Computed values

[EAM (force field)] TiAgAl₂ (space group I4̄m2) (remark: doubtful: it relaxed to a cell whose proportions differ from the given one's by over 8%; without LO-TO splitting): maximum zone-center phonon frequency (no LO-TO splitting) = 264 cm-1
[PET-MAD-S 1.6 (machine-learned potential)] CsKCd₂P₂ (space group P3̄m1) (remark: without LO-TO splitting): maximum zone-center phonon frequency (no LO-TO splitting) = 261 cm-1
[GGA-PBEsol] FeNi5 (space group P4/mmm) (remark: without LO-TO splitting): maximum zone-center phonon frequency (no LO-TO splitting) = 298 cm-1
[GGA-PBEsol] Ti₄Pd₄Au₃ (space group I4/mmm) (remark: without LO-TO splitting): maximum zone-center phonon frequency (no LO-TO splitting) = 266 cm-1
[MACE-MPA-0 (machine-learned potential)] Mg₃TaPd₄ (space group P4/mmm) (remark: without LO-TO splitting): maximum zone-center phonon frequency (no LO-TO splitting) = 270 cm-1
[GGA-PBEsol] MoNi5 (space group Cmmm) (remark: without LO-TO splitting): maximum zone-center phonon frequency (no LO-TO splitting) = 274 cm-1
[MACE-MPA-0 (machine-learned potential)] Sc2ZrIn (space group I-4m2) (remark: without LO-TO splitting): maximum zone-center phonon frequency (no LO-TO splitting) = 189 cm-1
[GGA-PBEsol] Ta₂WO₆ (space group P4₂/mnm) (remark: without LO-TO splitting): maximum zone-center phonon frequency (no LO-TO splitting) = 758 cm-1